First-principles data

amorphous In-Ga-Zn oxide (In:Ga:Zn = 1:1:4), O atom (bonded to 1 In, 1 Ga and 2 Zn at 1.90 to 2.25 Å), defect-free, quenched sample 6 / r2SCAN (remark: such values missed their lab check; a learned potential made the glass) / ¹⁷O quadrupolar coupling constant C_Q 3.01 MHz / asymmetry parameter of the nuclear quadrupole interaction 0.73